Simulation summary

In experiments on HgCu2GeS4 (high-temperature orthorhombic, Pmn21), the band gap is 1.6 eV. stannite-type HgCu₂GeS₄ was studied in r2SCAN+D3(BJ)-ATM, where its calculated largest energy gap near the Fermi level equals 0.340 eV and its calculated E_gap (HOMO-LUMO) equals 0.340 eV. Within N12, Cd replacing Ca (Cd(Ca)) in Au₄Y₂MgCa (R3̄m) (1 in 4) is found to have a density of states within about 0.4 eV of the Fermi energy of 0.558 states/eV per atom. The (112̄0) surface of VLiSe₂ (R3m) (16.8 Å film) was studied in HSE06, where its mean distance to the closest neighbouring atom equals 2.458 Å, its separation of the film's two opposite outermost atomic planes equals 16.48 Å and its min. internuclear distance equals 2.296 Å. The (10-10) surface of NiAl6 (R-3) (10.5 Å film) was studied in PET-OMat-S (machine-learned potential), where its surface energy σ equals 0.9 J/m2. A slab cut parallel to the (100) plane of Mo₄W₄Nb₃ (about 14 Å thick (on the ordered crystal's own axes), with Co for the outermost W) was studied in PBEsol (remark: doubtful), where its magnetization M equals 0.2 μ_B/atom. Within PBEsol, FeIr4ZnGa2 (P4/mmm) (remark: doubtful: the average over energy may be far from the value at the Fermi level itself, and can even change the other way) is found to have a density of states within about 0.4 eV of the Fermi energy of 0.406 states/eV per atom and a spin polarization near the Fermi level of -24.68 %. Within PBEsol, the (112̄0) surface of IrSr₆Ba₈ (R3̄) (11.4 Å film) is found to have a surface energy σ of 0.4 J/m2. Within r²SCAN, the (010) surface of TiMnSb (Pnma) (7.6 Å film) (remark: doubtful) is found to have a vacuum work function of 4.1 eV.